DFT results

Calculations on AgYPo2 (space group R-3m) with DFT-HSE06 yield a calculated Eg^dir of 1.726 eV.
Calculations on NbPt6Ga (space group P4/mmm) with HSE03 yield a calculated E_gap of 0.00 eV.
With HSE06+D3(BJ), we obtain for GeAsSe (space group Pnna) a calculated Eg^dir of 2.480 eV.
With PBEsol+DMFT, we obtain for YFeB (space group P4/nmm) (at 4 GPa) a calculated E_gap of 0.00 eV.
With DFT-HSE06, we obtain for NaAg3HfS4 (space group P-42m) a volume per atom of 25.6 Å³ per atom.
Calculations on Pb2Mg2SSe3 (space group P4mm) with DFT (LDA) yield a me* of 0.22 m0.
With HISS, we obtain for TaNi2Al5 (space group I4/mmm) a density of states N(E) averaged over approximately EF ± 0.2 eV of 0.182 states/eV per atom.
With rev-vdW-DF2, we obtain for LiCuCl3 (space group Cmc21) a volume per atom of 20.0 Å³ per atom.
Calculations on Pb4SnS4Te (space group R3m) with r2SCAN+rVV10 yield a volume per atom of 27.1 Å³ per atom.
Calculations on C8H8I4 (space group P21/c) (+2% uniaxial strain along [010]) with DFT (LDA) yield a calculated E_gap of 2.37 eV.
Calculations on InGeP (space group P3m1) with RPA@r2SCAN yield an E_form of 0.07 eV/atom.
Calculations on YPb3 (space group Pm-3m) with rev-vdW-DF2 (remark: without LO-TO splitting) yield a highest phonon wavenumber at q = 0 (without LO–TO splitting) of 113 cm⁻¹.